Computed values

When La2CoO4 in P42/ncm is calculated with r2SCAN, the energy of formation is -2.94 eV/atom. When alacranite (As8S9) in P2/c is calculated with HSE06, the calculated band gap is 2.40 eV. Measurements on PrGaO3 (Pnma) find a density of 7.399 g/cm³ (perovskite, from unit-cell volume). When PrGaO3 in Pnma is calculated with r2SCAN+rVV10, the density is 7.39 g/cm³ and the energy above competing phases is -30 meV/atom. When CuHg2GaSe4 in I-42m is calculated with r2SCAN, the bulk modulus is 58 GPa. When the ZrTi2S(110) surface in P4_2/n is calculated with r2SCAN, the work function is 3.32 eV. We ran r2SCAN on the (010) surface of CuGePSe in Pca21 and found that its ionization energy is 4.85 eV. When the GdMnAl4(150) surface in Cmcm is calculated with r2SCAN, the surface energy is 1.27 J/m2. When AgI (F-43m) is measured, the density is 5.683 g/cm³ (miersite (α), 303 K). When AgI (phase not stated) is measured, the cohesive energy is 453.23 kJ/mol (enthalpy of atomisation at 298 K). We ran r2SCAN+rVV10 on γ-silver monoiodide and found that its density is 5.63 g/cm³, its energy above competing phases is 22 meV/atom and its cohesive energy is 2.56 eV/atom. When a neutral Cd vacancy (VCd) in ordered CdSiAs0.5P1.5 in P-4 is calculated with r2SCAN+rVV10, the change of the net moment by a vacancy is 1.9 μB. When substitutional Sn on the Y site (SnY) in Y2Ti3O9 in Pnma is calculated with the study of a defect (r2SCAN, against HSE06's band edges), the defect's formation energy in mid-gap, under the growth that favours it is -0.02 eV. We ran r2SCAN+rVV10 on c-boron monoarsenide and found that its energy of formation is -0.12 eV/atom. We ran r2SCAN on the spinel cadmium aluminum sulfide(311) surface (another cut) and found that its surface energy is 0.76 J/m2. We ran r2SCAN on Cu8Pt(BC4N4)7(CN)4 in P-42m and found that its energy of formation is 0.25 eV/atom. We ran r2SCAN on Heusler Co2VSi and found that its energy of the cheapest swap of two unlike atoms is 0.84 eV. We ran r2SCAN on the Ti3Ge2(201) surface in P4/mbm and found that its work function is 4.39 eV. In experiments on SrSiO3 (hexagonal SrSiO3), the density is 3.65 g/cm³ (single crystal). When SrSiO3 (strontium metasilicate) in Pm-3m is calculated with HSE06, the calculated least direct gap is 5.53 eV, the calculated band gap with spin-orbit coupling is 4.84 eV, the density is 5.59 g/cm³ and the energy above competing phases is 310 meV/atom. When La3TeS2 in P-3m1 is calculated with PBEsol, the bulk modulus is 78 GPa. When the (100) surface of AgSbTe in C2/m is calculated with the study of adsorption in HSE06 (starting from r2SCAN+rVV10's structures), the adsorption energy of H by HSE06 is 0.63 eV. We ran r2SCAN on the Ba2YInSe5(021) surface in Cmc2_1 (remark: perhaps lowered by a distortion) and found that its surface energy is 0.51 J/m2. When the (001) surface of GdBiBr6 in C2 is calculated with r2SCAN+rVV10, the adsorption energy of CO by the try's functional is -0.088 eV and the length of the adsorbed CO's bond is 1.127 Å. We ran HSE06 on Sr6MgHf(BO3)6 in R-3 and found that its calculated least direct gap is 6.77 eV and its calculated band gap with spin-orbit coupling is 6.64 eV. When Ag5Se3 in P-1 is calculated with r2SCAN, the bulk modulus is 53 GPa. When RbCd(NO3)Cl2 in P63/mmc is calculated with r2SCAN+rVV10, the energy of formation is -1.21 eV/atom. When the L11 NiCu(0001) surface is calculated with r2SCAN+rVV10, the surface energy is 2.22 J/m2. We ran HSE06 on ZnGa2S4 (zinc gallium sulfide) in P-42m and found that its volume is 21.0 Å³/atom. We ran r2SCAN on ThPSe in P4/nmm and found that its density is 8.07 g/cm³, its energy above competing phases is 53 meV/atom, its cohesive energy is 5.59 eV/atom and its states at Fermi level is 0.20 per eV per atom. We ran r2SCAN on PdGe32Si31 in P-43m and found that its net moment is 0.00 μB/atom. We ran r2SCANh on Ba15Zr12Ti4SnO48 in R3m and found that its calculated band gap with spin-orbit coupling is 3.41 eV, its density is 6.15 g/cm³ and its energy above competing phases is 21 meV/atom. We ran r2SCAN on LaMgNi2Ge2 in P-3m1 and found that its energy of the cheapest swap of two unlike atoms is 1.11 eV. When Ta6O in C2/m is calculated with r2SCAN, the calculated band gap is 0.00 eV. When the ZrTi3N(100) surface in Pm-3m is calculated with r2SCAN, the adsorption energy of F by r2SCAN is -2.638 eV. When the MnNb2Te6(20-1) surface in C2/m is calculated with r2SCAN, the work function is 4.95 eV.